DFT results

tetragonal AgZn (P4/mmm, tetragonal), shear strain of +3% between the [110] and [001] directions by LDA+SOC → density of states within about 0.2 eV of the Fermi energy 0.242 states/eV per atom, avg. Fermi velocity v$_F$ 14.31 10⁵ m/s
rhombohedral TiVC$_2$ (R$\bar{3}$m, rhombohedral), (11$\bar{2}$0)-plane biaxial strain: +2% by TPSS → density of states within about 0.2 eV of the Fermi energy 0.439 states/eV per atom, avg. Fermi velocity v$_F$ 3.923 10⁵ m/s
hcp palladium (P6$_3$/mmc, hexagonal), (10$\bar{1}$0)-plane biaxial strain: +2% by PBEsol → density of states within about 0.2 eV of the Fermi energy 2.194 states/eV per atom, avg. Fermi velocity v$_F$ 2.663 10⁵ m/s, ΔE vs. the undeformed cell 7.387 meV per atom, average in-plane normal stress (+ tensile, − compressive) 4.565 GPa
hexagonal LiCaSn (P6$_3$/mmc, hexagonal) by PBE+rVV10L (remark: doubtful) → density of states within about 0.2 eV of the Fermi energy 0.564 states/eV per atom
monoclinic AgInCuSn (Pm, monoclinic), (001)-plane biaxial strain: +1.2% by PBEsol → density of states within about 0.2 eV of the Fermi energy 0.342 states/eV per atom, ΔE vs. the undeformed cell 0.912 meV per atom
LiCuInS3 (Imm2) by LDA → density of states within about 0.2 eV of the Fermi energy 0.378 states/eV per atom
tetragonal PbCaNb$_2$O$_6$ (P4/mmm, tetragonal) by LDA → density of states within about 0.2 eV of the Fermi energy 0.329 states/eV per atom
rhombohedral CoZnTe$_2$ (R3m, rhombohedral), +3% strain along [1$\bar{1}$00], no Poisson relaxation by PBEsol → density of states within about 0.2 eV of the Fermi energy 0.677 states/eV per atom, avg. Fermi velocity v$_F$ 3.296 10⁵ m/s, spin polarization near the Fermi level -13.47 %, largest on-site spin moment 1.401 Bohr magnetons, ΔE vs. the undeformed cell 5.020 meV per atom, uniaxial stress (+ tensile, − compressive) 2.405 GPa